Computed values

With rev-vdW-DF2//r²SCAN+rVV10, we obtain for the reaction HF(g) → F(surface) + 1/2 H2(g) on F-adsorbed TiN(100) (θ = 1.4 F/nm², initially adsorbate-free surface) (0.71 nm² cell) (remark: not checked against measurements) an avg. reaction energy, zero to current coverage of -1.62 eV. Calculations on WCl$_{6}$/hydroxylated α-Al$_{2}$O$_{3}$(0001), bridging OH density 15.3 nm⁻² (coverage 0.73 per nm², intact) with r²SCAN+rVV10 (remark: the gap nearly closes, so it's sensitive to the cell and method) yield a shortest non-bonded adsorbate Cl to surface H distance of 2.62 Å and a largest W-Cl bond length change upon adsorption of 0.013 Å. With PBEsol, we obtain for an adsorbed gold cluster of 2 atoms on clean GaAs(110) (lowest form found, unreacted with the surface) (remark: the same calculation in r2SCAN+rVV10 missed its lab check) an island binding energy per atom with respect to well-separated adatoms (> 0 if bound) of 0.55 eV, a binding energy of one atom to the rest of the adsorbed cluster, relative to an isolated adatom (positive if bound) of 1.09 eV, an excess energy per atom relative to the bulk metal of 0.68 eV and a binding energy per atom relative to free atoms (positive = bound) of 3.05 eV. With r²SCAN+rVV10, we obtain for the reaction O-H* + Ti(NMe2)4 → O-Ti(NMe2)3* + HNMe2 (Ti(NMe2)4 = tetrakis(dimethylamido)titanium) at a full inhibitor layer of acetic acid (bound by AcOH + OH* → C2H3O2* + H2O; 4.1 per nm²), less one molecule per cell, on a-TiO$_{2}$ with an OH site density of 4.1 sites/nm² (1.46 nm² cell) (remark: not checked against measurements; one patch of a glass that a learned potential made) an E(adsorbed products) − E(separated reactants) of -2.23 eV and a ΔE, separated reactants → separated products of -1.66 eV.